Computed values

Task: estimate the rev-vdW-DF2 result for the reaction Ru(CH2CHCHCH2)(PhEt)* → Ru(cyclo[C(CHCH3)CHCHCHCHCH])(CH2CHCHCH2)* + H* on Ru(0001) precovered with 0.6 PhEt per nm² (1.59 nm² cell, PhEt: ethylbenzene) (remark: this method missed its lab check on clean surfaces' barriers; a bond is so stretched that an adsorbate may be little more than its pieces; the barrier may be far too high, as the path may not begin at the reactant's lowest pose).
Answer: activation barrier from the adsorbed reactant 0.56 eV

Task: estimate the RPBE//rev-vdW-DF2 result for the F-transfer step from adsorbed CFO to the Ir(100) surface, CFO* → CO* + F*.
Answer: activation barrier from the adsorbed reactant 0.30 eV

Task: estimate the optB88-vdW//rev-vdW-DF2 result for the decomposition of surface-bound CH₃CH(CH₃)OH to surface-bound CH₃CH(CH₃)O and H on Mo(110) with 2.7 coadsorbed CH₂CHCH₂ per nm² (1.12 nm² surface supercell) (remark: the same calculation in rev-vdW-DF2 missed its lab check on clean surfaces' barriers; the barrier may be too high, as the path starts above the reactants' lowest state).
Answer: activation barrier from the adsorbed reactant 0.48 eV and energy of the transition state less that on the clean surface, both relative to the gas 0.44 eV

Task: estimate the RPBE//rev-vdW-DF2 result for the O-transfer step from adsorbed CCCHCHO to the Rh(100) surface, CCCHCHO* → CHCHCC* + O*.
Answer: activation barrier from the adsorbed reactant 1.30 eV